## α-cristobalite SiO2(101) with 4.9 single silanols per nm², band of the Si-O stretch of O bonded to Si and Zn (one mode per cell) at the reacting site after the step Zn-O-H* + Hf(NMe2)4 → Zn-O-Hf(NMe2)3* + HNMe2 (earlier: ZnMe2 binds at O-H and loses Me as CH4, then H2O replaces the grafted group's Me with OH, releasing CH4), 1.6 nm² cell
r²SCAN+rVV10 results
remark: the product may have lower forms
mean length of the stretching bonds: 1.580 Å
Cartesian force constant between the bond's two atoms (along the bond): 34.1 eV/Å²
share of the named motion in the band: 78 %